Calculated properties

Pb6Sn6S8TeSe3 (space group Cm, #8) was studied in LDA (remark: doubtful: it includes the strain energy of another functional's geometry), where its Pb3Sn3S4Se2–Pb3Sn3S4Te2 mixing energy (P3m1 endmembers as reference) equals 3.285 meV atom⁻¹.